With r2SCAN on r2SCAN+rVV10 geometries, we obtain for a surface Ta atom (bonded to H and 10 Ta; 0.1 Å above the adsorbate-free surface's top heavy atom) beside reacted AlMe2Cl (split into C2H5Al (on Ta), H (on Ta) and Cl (on Ta)) on bare Ta(110) slab (surface concentration Γ = 0.81 nm⁻²) (remark: other products may be lower) a Bader charge on Ta in the ground state of 0.18 e and a final-state Bader charge of Ta, including the core-hole charge of -0.51 e.